At the DFT-HSE06 level, Mg2TiGeO6 (space group R3) shows a calculated Eg (direct) of 5.14 eV, a density of 4.43 g/cc and an energy above the convex hull of competing phases of 36 meV/atom.